Compound	Space group	Functional	Result
Cs3Bi2UTe6	C2/m	r2SCAN+rVV10	hole mass (along b) 21 m_e; hole mass (along a) 33 m_e
C6H9N5Pd	P-1	r2SCAN+rVV10	hole mass (along a) 1.6 m_e
Sr2UO5	P21/c	r²SCAN	hole mass (along b) 3.4 m_e; hole mass (at 2° from a) 8.4 m_e; hole mass (at 2° from the normal to the ab plane) 37 m_e
NaGd(SO4)2·H2O	P3_221	r²SCAN	hole mass (in the ab plane) 7.9 m_e